First-principles data

Crystal; Space group; Theory; Total energy with respect to the C2/m structure [meV atom⁻¹]
trigonal Se; P3₁21, #152; LDA; -78.49